{"compound": "initially bare C-type (bixbyite) In2O3(111) after HCl adsorption to a surface coverage of 6.8 per square nanometer", "system": "surface area of 1.78 nm² per cell", "method": "rev-vdW-DF2//r2SCAN+rVV10", "remark": "a rebuilt layer, which a real surface needn't reach", "ΔV_vac relative to the unmodified surface, referenced to the bulk-like potential in the slab interior [eV]": 1.45}